platinum monoboride (space group P6_3/mmc) | rev-vdW-DF2 | density of states within about 0.2 eV of the Fermi energy 0.452 states/eV per atom | Fermi-surface average of vF 5.417 10⁵ m/s